Computed values

r2SCAN with the gap of HSE06, with independent particles run on Y2Si3O3N4 (P-421m) finished: max. principal RI (λ = 532 nm) = 2.04
r2SCAN with the gap of HSE06, with independent particles run on disilicon dinitride oxide (Cmc21) finished: max. principal RI (λ = 532 nm) = 1.81
r2SCAN with the gap of HSE06, with independent particles run on Al2GaP3 (Cc) finished: max. principal RI (λ = 532 nm) = 3.05